An O atom (bonded to 1 In and 2 Ga at 1.81 to 2.08 Å) in InGaZnO4 (amorphous, low density, 4.75 g/cm³) (undefected host, quenched structure no. 4) was studied in r2SCAN with semicore states (remark: such values missed their lab check; a learned potential made the glass), where its ¹⁷O quadrupolar coupling constant C_Q equals 4.04 MHz.